First-principles data

| Crystal | Space group | Theory | Result |
|---|---|---|---|
| KBrF2 | P63/mmc | BEEF-vdW | elastic stiffness coefficient c44 -1.64 GPa |
| Cs3PS3 | R3m | MACE-MPA-0 (machine-learned potential) | elastic stiffness coefficient c44 3.78 GPa; Poisson's ratio (Hill) 0.360; polycrystalline P-wave velocity 2.444 km s⁻¹; transverse elastic wave velocity in the polycrystal 1.144 km s⁻¹; elastic Debye temperature θ_D 116.2 K |